Calculated properties

[transition-state theory on r2SCAN+rVV10 (no better than guessing on published processes)] bare Mo(110) versus amorphous Si3N4 with surface densities of 4.3 nm⁻² NH2 and 4.3 nm⁻² NH, initial uptake of Mo(CO)6 after the inhibitor hexafluoroacetylacetone (enol) (100 Pa; a full layer wherever it stays), p_precursor = 10 Pa (remark: this method missed its lab check on sticking probabilities; first steps on ideal surfaces, not a film's selectivity; one patch of a glass that a learned potential made; the slab has a lower form; this approach missed its lab check on selectivity; uptake on Mo(110) is rough): log10 of the uptake rate on Mo(110) over that on Si3N4 (150 °C) = -21.9, log10 of the uptake rate on Mo(110) over that on Si3N4 (250 °C) = -18.0, log10 of the uptake rate on Mo(110) over that on Si3N4 (350 °C) = -15.3